Calculated properties

compound, space group, case, expt., method, remark, result
body-centered cubic K, -, -, "shear modulus = 1.3 GPa (bcc), Young's modulus = 3.4 GPa, C11 = 3.71 GPa (bcc, single crystal, 295 K, adiabatic), C12 = 3.14 GPa (cubic, single crystal, 295 K)", DFT-PBEsol, -, DOS within ~0.2 eV of E_F 0.739 states/eV per atom; Fermi-surface average of v_F 8.279 10⁵ m/s; G_VRH 1.29 GPa; isotropic Young's modulus in the Voigt–Reuss–Hill (VRH) scheme 3.48 GPa; elastic tensor component C11 4.20 GPa; elastic tensor component C12 3.52 GPa
Bi2RuAlO6, No. 123, at the lattice parameters of Bi2RuFeO6, -, DFT-PBE, -, DOS within ~0.2 eV of E_F 0.405 states/eV per atom
SnMoSSe3, No. 156, -, -, PBE+D3(BJ), -, DOS within ~0.2 eV of E_F 0.344 states/eV per atom
IrCu2NiAl4, No. 25, at the lattice parameters of IrPt2NiAl4, -, DFT-PBE, -, DOS within ~0.2 eV of E_F 0.333 states/eV per atom
CoPd, No. 187, -, "CoPd (phase not stated): ordered moment = 2 μB (for Co, neutron diffraction)", DFT-PBE, -, DOS within ~0.2 eV of E_F 1.071 states/eV per atom; Fermi-surface average of v_F 3.222 10⁵ m/s; degree of spin polarisation around E_F -74.91 %; highest spin magnetic moment among all atomic sites 1.920 μB
ordered NiGe0.25Si0.75, No. 6, "(001) in-plane biaxial strain of +2.4%, no out-of-plane cell relaxation", -, DFT (LDA), -, DOS within ~0.2 eV of E_F 0.273 states/eV per atom; strain energy E_s 18.09 meV/atom; mean biaxial stress (tension positive) 9.687 GPa
Ba2MnCrO6, P4/mmm, -, -, DFT-r2SCAN, not the ground state, DOS within ~0.2 eV of E_F 0.387 states/eV per atom; degree of spin polarisation around E_F 100 %; highest spin magnetic moment among all atomic sites 2.707 μB
MoTe2, -, "nanosheet, ε_biax = +3% in plane", -, DFT (LDA), doubtful, DOS within ~0.2 eV of E_F 0.249 states/eV per atom
InAuSb2, No. 115, -, -, DFT-PBE, -, DOS within ~0.2 eV of E_F 0.492 states/eV per atom; Fermi-surface average of v_F 6.863 10⁵ m/s
NiPd5Br2, -, nanosheet, -, DFT-PBE, -, DOS within ~0.2 eV of E_F 1.640 states/eV per atom; degree of spin polarisation around E_F -55.26 %; highest spin magnetic moment among all atomic sites 1.184 μB
LaVS4, P2/m, on the lattice of LaVSe4, -, r2SCAN+D3(BJ)-ATM, -, DOS within ~0.2 eV of E_F 0.084 states/eV per atom; degree of spin polarisation around E_F 97.32 %; highest spin magnetic moment among all atomic sites 1.688 μB
Ti3Ta2Ru4Cu, No. 99, (001) plane strained biaxially by +1.6%, -, DFT-PBEsol, -, DOS within ~0.2 eV of E_F 0.503 states/eV per atom; strain energy E_s 8.393 meV/atom; mean biaxial stress (tension positive) 5.593 GPa
B1 LaP, -, -, -, PBE+D4, doubtful, DOS within ~0.2 eV of E_F 0.111 states/eV per atom
AuSe, Fm-3m, -, -, DFT (LDA), -, DOS within ~0.2 eV of E_F 0.471 states/eV per atom
Ta2WTiSi4, No. 25, -, -, LAK, -, DOS within ~0.2 eV of E_F 0.396 states/eV per atom
ordered InTe0.5Se0.5, No. 123, pressurized to 1.5 GPa, -, DFT-r2SCAN, "doubtful: the k-mesh, or the interpolation on it, may be too coarse", DOS within ~0.2 eV of E_F 0.456 states/eV per atom; Fermi-surface average of v_F 7.066 10⁵ m/s
Si4C, No. 12, pressurized to 6 GPa, -, DFT-PBEsol, -, DOS within ~0.2 eV of E_F 0.098 states/eV per atom
ordered Ta0.25Nb0.75P, No. 25, (010) plane strained biaxially by -1.2%, -, DFT-r2SCAN, "doubtful: the k-mesh, or the interpolation on it, may be too coarse", DOS within ~0.2 eV of E_F 0.103 states/eV per atom
Co2NiSi6, No. 164, [1-100]–[11-20] shear strain: +5.4%, -, DFT-PBEsol, -, DOS within ~0.2 eV of E_F 0.240 states/eV per atom
AuH, No. 186, -, -, DFT-PBEsol, -, DOS within ~0.2 eV of E_F 0.116 states/eV per atom
Zr2SSe2Te, -, "nanosheet, ε_biax = +2% in plane", -, DFT-PBE, doubtful, DOS within ~0.2 eV of E_F 0.077 states/eV per atom
Hf3CN2, No. 164, under uniaxial strain of +1% in the [0001] direction, -, DFT (LDA), -, DOS within ~0.2 eV of E_F 0.265 states/eV per atom; strain energy E_s 1.291 meV/atom; uniaxial stress (tension positive) 3.843 GPa
Cd3Al2Pb3C2, No. 187, pressurized to 3 GPa, -, DFT (LDA), -, DOS within ~0.2 eV of E_F 0.414 states/eV per atom
ZrVN2, P4/mmm, on the lattice of ZrTiN2, -, DFT-PBE, -, DOS within ~0.2 eV of E_F 0.749 states/eV per atom; Fermi-surface average of v_F 3.369 10⁵ m/s; degree of spin polarisation around E_F 52.91 %; G_VRH 133.6 GPa; isotropic Young's modulus in the Voigt–Reuss–Hill (VRH) scheme 331.2 GPa; elastic tensor component C11 379.4 GPa
V3Mn3Sn2, No. 6, pressurized to 7.5 GPa, -, DFT-PBEsol, -, DOS within ~0.2 eV of E_F 0.830 states/eV per atom; degree of spin polarisation around E_F 4.46 %; highest spin magnetic moment among all atomic sites 1.347 μB
GeIn2Te4, -, "sheet, -0.75% biaxial strain in its plane", -, DFT-r2SCAN, -, DOS within ~0.2 eV of E_F 0.185 states/eV per atom; strain energy E_s 0.987 meV/atom; avg. in-plane σ_2D (tension > 0) -0.929 N/m
ordered Pd2Si0.5Ge0.5, No. 187, pressurized to 6 GPa, -, DFT-PBEsol, -, DOS within ~0.2 eV of E_F 0.458 states/eV per atom
FeCoB, No. 46, -, -, DFT-PBE, -, DOS within ~0.2 eV of E_F 0.711 states/eV per atom; degree of spin polarisation around E_F -22.63 %; highest spin magnetic moment among all atomic sites 1.957 μB
ZrPtSe4, No. 10, pressurized to 1 GPa, -, rev-vdW-DF2, -, DOS within ~0.2 eV of E_F 0.111 states/eV per atom
PbAlGeH, No. 156, under uniaxial strain of +1.5% in the [0001] direction, -, PBE+SOC, -, DOS within ~0.2 eV of E_F 0.139 states/eV per atom
Co2P, No. 225, at the lattice parameters of Ir2P, -, DFT-PBEsol, doubtful, DOS within ~0.2 eV of E_F 0.838 states/eV per atom
CoCrSi2, No. 4, -, -, DFT-PBE, -, DOS within ~0.2 eV of E_F 0.734 states/eV per atom; degree of spin polarisation around E_F -16.42 %; highest spin magnetic moment among all atomic sites 0.443 μB